{"compound": "Sr4AsSe2I", "space_group": "P2/m", "method": "r2SCAN+rVV10 shifted to the HSE06 gap", "n (λ = 589 nm, E at 53° to c)": 2.57, "nb(589 nm)": 2.57, "refractive index at 589 nm for light polarized at 34° to a": 2.78}
{"compound": "Hf₃Pd₄Sb₄", "space_group": "I-42m", "method": "r²SCAN", "elastic stiffness constant C11 [GPa]": 162, "elastic stiffness constant C12 [GPa]": 92.6, "elastic stiffness constant C13 [GPa]": 90.8, "elastic stiffness constant C33 [GPa]": 163, "elastic stiffness constant C44 [GPa]": 53.2, "elastic stiffness constant C66 [GPa]": 60.0}
{"compound": "Mg₆Rh", "space_group": "Cmcm", "method": "r²SCAN", "free-carrier plasma energy without interband screening [eV]": 5.05, "minimum Drude plasma frequency over polarization directions [eV]": 4.17, "lowest plasmon energy ħω_pl [eV]": 11.45, "localised surface plasmon Q factor (−ε1/ε2) for 633 nm light": 0.77, "solar absorptance of an opaque sample [%]": 25, "luminous transmittance T_lum for a 10 nm thin film [%]": 25}
{"compound": "Y2RuRh", "space_group": "P4/mmm", "method": "r²SCAN", "N_4d(EF) of Y in states/(eV·Y atom)": 0.31, "N_4d(EF) of Ru in states/(eV·Ru atom)": 0.44, "N_4d(EF) of Rh in states/(eV·Rh atom)": 0.27}
{"compound": "CaFeRuB2", "space_group": "I-4m2", "method": "r²SCAN", "interband imaginary permittivity ε″ at 3 eV": 13, "interband imaginary permittivity ε″ at 5 eV": 7.0}
{"compound": "RaVS₃", "space_group": "Cmc2₁", "method": "HSE", "calculated bandgap energy [eV]": 1.95}
{"compound": "LaY2S3", "space_group": "Immm", "method": "r²SCAN", "remark": "metallic, and in good metals electrons carry most of the heat", "B/G ratio": 2.10, "longitudinal sound velocity [km/s]": 5.51, "vt [km/s]": 2.97, "vm [km/s]": 3.32, "θD [K]": 350, "lower limit of lattice thermal conductivity [W/(m K)]": 0.80}
{"compound": "C15H14Cl2N2O2", "space_group": "P-1", "method": "r2SCAN+rVV10", "effective electron mass at 11° to the a* axis [m_e]": 1.5, "electron effective mass me* (24° off the b-axis) [m_e]": 4.3, "effective electron mass at 15° to the [01−1] direction [m_e]": 6.2}
{"compound": "ZrV₂Ga₂", "space_group": "I4/mmm", "method": "r²SCAN", "N_4d(EF) of Zr in states/(eV·Zr atom)": 0.60, "N_3d(EF) of V in states/(eV·V atom)": 0.69, "N_4s(EF) of Ga in states/(eV·Ga atom)": 0.006, "N_4p(EF) of Ga in states/(eV·Ga atom)": 0.14}
{"compound": "C₉H₆Br₃F₆N₃O₄S₂", "space_group": "P-1", "method": "r2SCAN+rVV10", "avg. Bader charge (F) [e]": -0.67}
{"compound": "Ca₂Rh₃AlSi₄", "space_group": "P-4m2", "method": "r²SCAN", "Vzz(Ca) [×10²¹ V/m²]": 1.51, "asymmetry parameter of the electric field gradient at Ca": 0.09, "magnitude of CQ(Ca) [MHz]": 1.49, "highest pure quadrupole resonance frequency of calcium [MHz]": 0.319, "Vzz(Al) [×10²¹ V/m²]": -0.49, "asymmetry parameter of the electric field gradient at Al": 0.00}
{"compound": "TiVPtZn", "space_group": "F-43m", "method": "r²SCAN", "DOS(EF) (with SOC) [per eV per atom]": 0.03, "E_coh (SOC) [eV atom⁻¹]": 4.62}
{"compound": "La₂YPt₂", "space_group": "P4/mbm", "method": "r²SCAN", "V/N [Å3/atom]": 26.1}
{"compound": "SrCuCrSe₃", "space_group": "Cmcm", "method": "r²SCAN", "magnetic polarization J [T]": 0.27, "DOS spin polarization at EF [%]": 80}
{"compound": "IrPdPt", "space_group": "P3m1", "method": "r²SCAN", "calculated E_gap with SO coupling [eV]": 0.00}
{"compound": "CaZn₆Si₂", "space_group": "P4/mmm", "method": "r²SCAN", "V/N [Å3/atom]": 16.2}
{"compound": "AgHg₂Br₅", "space_group": "Cm", "method": "r2SCAN+SOC", "hole-band spin splitting [meV]": 7, "coefficient α of the SOC-induced valence-band spin splitting [eV Å]": 0.11, "magnitude of the conduction-band spin splitting [meV]": 0.00}
{"compound": "La₃Pd₄Ga₄", "space_group": "Immm", "method": "r²SCAN", "remark": "elastically unstable", "elastic stiffness constant C11 [GPa]": 150, "elastic stiffness constant C12 [GPa]": 85.8, "elastic stiffness constant C13 [GPa]": 58.2, "elastic stiffness constant C22 [GPa]": 115, "elastic stiffness constant C23 [GPa]": 70.2, "elastic stiffness constant C33 [GPa]": 136}
{"compound": "Ca3ScSn12", "space_group": "P4/mmm", "method": "r²SCAN", "reflectivity (450 nm) [%]": 75, "reflectivity (550 nm) [%]": 80, "reflectivity (633 nm) [%]": 80, "reflectivity (650 nm) [%]": 81}
{"compound": "Sr4CoTiO8", "space_group": "Cmmm", "method": "r2SCAN+U shifted to the HSE06 gap", "RI at 589 nm (along a)": 2.36, "nb(589 nm)": 2.39, "RI at 589 nm (along c)": 2.38}
{"compound": "Sr₈Ir₂In", "space_group": "C2/m", "method": "r²SCAN", "avg. Bader vol. (Sr) [Å3]": 26.9, "avg. Bader vol. (Ir) [Å3]": 56.1, "avg. Bader vol. (In) [Å3]": 72.4}
{"compound": "ordered Cs₁.₅Na₀.₅ZnCl₄", "space_group": "P-3m1", "method": "r2SCAN+rVV10 shifted to the HSE06 gap", "real part of the refractive index at 589 nm with the electric field perpendicular to c": 1.66, "RI at 589 nm (along c)": 1.68}
{"compound": "C₁₃H₁₀Cl₂O₃S", "space_group": "P-1", "method": "r2SCAN+rVV10", "V/N [Å3/atom]": 11.0}
{"compound": "SmPd2As2", "space_group": "I4/mmm", "method": "r²SCAN", "g(EF) [per eV per atom]": 0.27}
{"compound": "CoZnSn", "space_group": "P2₁/m", "method": "r²SCAN", "magnetic moment per atom [μB per atom]": 0.42}
{"compound": "TlMgBr₂Cl", "space_group": "P4/mmm", "method": "r2SCAN+SOC", "hole-band spin splitting [meV]": 0.00, "coefficient α of the SOC-induced valence-band spin splitting [eV Å]": 0.00, "magnitude of the conduction-band spin splitting [meV]": 0.00, "spin-splitting strength α in the conduction band [eV Å]": 0.00}
{"compound": "BaLaCuSi₃", "space_group": "Fmmm", "method": "r²SCAN", "interband imaginary permittivity ε″ at 0.5 eV": 20, "interband imaginary permittivity ε″ at 0.75 eV": 16, "interband imaginary permittivity ε″ at 1 eV": 14, "interband imaginary permittivity ε″ at 1.25 eV": 14, "interband imaginary permittivity ε″ at 1.5 eV": 16, "interband imaginary permittivity ε″ at 2 eV": 16}
{"compound": "Na₃Li₂SbO₅", "space_group": "C2/m", "method": "r²SCAN", "energy separation between the two highest valence bands [eV]": 0.00}
{"compound": "CaRh₃GaGe", "space_group": "P-6m2", "method": "r²SCAN", "g(EF) [per eV per atom]": 0.46}
{"compound": "Rb2LiUS4", "space_group": "P2/m", "method": "r2SCAN+rVV10", "Vzz(Li) [×10²¹ V/m²]": 0.033, "asymmetry parameter of the electric field gradient at Li": 0.69, "magnitude of CQ(Li) [MHz]": 0.032, "highest pure quadrupole resonance frequency of lithium [MHz]": 0.017}
{"compound": "MgHfPd₃", "space_group": "Cm", "method": "r²SCAN", "Vzz(Mg) [×10²¹ V/m²]": 0.32, "asymmetry parameter of the electric field gradient at Mg": 0.51, "magnitude of CQ(Mg) [MHz]": 1.52, "highest pure quadrupole resonance frequency of magnesium [MHz]": 0.436, "Vzz(Hf) [×10²¹ V/m²]": 6.87, "asymmetry parameter of the electric field gradient at Hf": 0.29}
{"compound": "BiCoF6", "space_group": "P-1", "method": "r2SCAN+U", "F 2p electron count per atom (filled states)": 5.6, "DOS-weighted average of E − E_VBM over occupied F 2p states [eV]": -2.87}